Task: estimate the r2SCAN meta-GGA result for SnSi3Ge2C2 (Pm) (remark: doubtful: the cell and its end members may not have kept one structure).
Answer: energy of mixing from SnSi5C2 and SnGe5C2 in the Pmm2 structure 34.29 meV/atom